tetragonal CeAgCuGe$_{2}$ (I-4m2, no. 119) (under biaxial strain of -0.5% in the (001) plane) was studied in PBE, where its strain perpendicular to the (001) plane equals 0.491 %.
Within PBEsol, tetragonal ordered W$_{0.5}$Mo$_{0.5}$O$_{3}$ (P4cc, no. 103) (under biaxial strain of +1% in the (001) plane) is found to have a strain perpendicular to the (001) plane of -0.292 %.
Within PBEsol, rutile-type ZrO$_{2}$ (under biaxial strain of -0.5% in the (001) plane) is found to have a strain perpendicular to the (001) plane of 0.334 %.
tetragonal CaCu$_{2}$O$_{2}$ (I4$_{1}$/amd, no. 141) (under biaxial strain of +2% in the (001) plane) was studied in PBE (remark: doubtful), where its strain perpendicular to the (001) plane equals -1.357 %.